We ran LDA on Se-site P (PSe) in NaHSe (sodium hydrogen selenide) in Ama2 (substituted fraction x = 1/16) and found that its net spin moment of the cell is 0.999 μB and its largest spin moment on one atom is 0.335 μB.
We ran HSE06 on the (100) surface of Sr2ZrTiO6 in I4/m (11.2 Å film) and found that its calculated smallest direct gap is 4.545 eV.
We ran HSE06 on the (110) surface of Al2PSb in I-42d (10.3 Å film) and found that its mean distance to the nearest neighbour is 2.425 Å, its distance between the film's outermost nuclei is 8.830 Å and its shortest distance between two atoms is 2.306 Å.
We ran r2SCAN on a (010) slab of CoPS (cobalt phosphosulfide) in Pmn2₁ (4.4 Å thin film) and found that its surface energy is 1.62 J/m².
We ran MS0 on intermetallic MgTiTa (110) in P4/nmm (9.2 Å thin film) (remark: doubtful: it includes the strain energy of another functional's geometry) and found that its surface energy is 1.72 J/m².
When Ni-site Al (AlNi) in hafnium nickel silicide HfNi₂Si₂ in I4/mmm (substituted fraction x = 1/10) is calculated with PBEsol, the substitution energy is 1.08 eV.
When O₆RuSrTe in P312 is calculated with PBEsol, the calculated gap between filled and empty levels is 0.045 eV.
We ran PBEsol on a neutral vacant Hf site (VHf) (next to 8 Cu, 4 Ga and 2 Hf) in intermetallic Hf₂Cu₃Ga in Fmmm (36-atom supercell, referenced to the pure elements) and found that its formation energy is 2.45 eV.
We ran HISS on Br-site Cl (ClBr) in a sheet of Br₂S₂Zr (x_Cl = 3.57%) (remark: doubtful: the result may have an error that comes from the set-up or the analysis) and found that its electron affinity is 4.25 eV.
We ran MACE-MPA-0 (machine-learned potential) on intermetallic Ru₂Ir₂Co in R3m and found that its bulk modulus is 321 GPa.
We ran PBEsol on Pt-site Pd (PdPt) (next to 4 Pt and 8 Ti) in intermetallic Ti₅Pt₃ in Cmmm (substituted fraction x = 1/12) and found that its substitution energy is 0.72 eV.
We ran r2SCAN+D3(BJ)-ATM on a neutral vacant Te site (VTe) (site 2 of 3) in MgS₃Te₃Zn₅ in P3m1 (calculated in a cell of 36 atoms) and found that its calculated widest gap near the Fermi level is 0.519 eV and its calculated gap between filled and empty levels is 0.519 eV.
We ran r2SCAN on the (100) surface of Y2RhSi2 in P4/mbm (9.7 Å film) and found that its calculated band gap is 0.00 eV.
When a neutral Mo self-interstitial (Moᵢ) in vanadium rhenium molybdenum sulfide V₂ReMoS₈ in Pmm2 (calculated in a cell of 24 atoms) is calculated with rVV10, the density of states within about 0.4 eV of the Fermi level is 0.344 states/eV per atom, the spin polarisation near the Fermi level is 5.66 %, the net spin moment of the cell is 3.793 μB and the largest spin moment on one atom is 1.909 μB.
We ran r2SCAN on Ta-site La (LaTa) in tantalum molybdenum nitride TaMoN in P4/nmm (x_La = 25%) and found that its lattice constant a is 3.187 Å, its lattice constant c is 7.875 Å, its mean distance from the doped site to its 5 nearest neighbours is 2.340 Å and its change in volume per atom is 8.071 %.
When a (010) slab of cesium rhodium oxide Cs₄RhO₄ in C2/m (6.6 Å thin film) is calculated with r2SCAN+D3(BJ)-ATM, the surface energy is 0.43 J/m².
We ran r2SCAN on Ag-site Pb (PbAg) (next to 6 Al and 3 Y) in intermetallic YAgAl in P31m (substituted fraction x = 1/9) and found that its substitution energy is 0.74 eV.
When Sn3PtS8 in P-3m1 is calculated with r2SCAN+D3(BJ)-ATM+SOC, the mean electron effective mass is 1.35 electron masses.
When the cesium magnesium iodide Cs₂MgI₄ in I4/mmm is calculated with WC, the formation energy is -1.52 eV per atom.
When a (100) slab of potassium palladium telluride K₂PdTe₂ in Immm (10.0 Å thin film) is calculated with HISS, the work function is 3.51 eV.
We ran r2SCAN on CuO₈P₂Zn₂ (001) in P-1 (18.4 Å thin film) and found that its electron affinity is 5.97 eV.
We ran HSE06 on Zr substituting for Hf in SrCaHf2O6 in Imm2 (1 in 6) and found that its calculated widest gap near the Fermi level is 5.623 eV and its calculated gap between filled and empty levels is 5.623 eV.
When ordered Sn₀.₆Ge₀.₄ in Imm2 is calculated with r2SCAN, the volume is 30.0 Å³ per atom.
We ran PBEsol on the (11-20) surface of AuAg3In in R3m (5.9 Å film) and found that its surface energy is 0.90 J/m².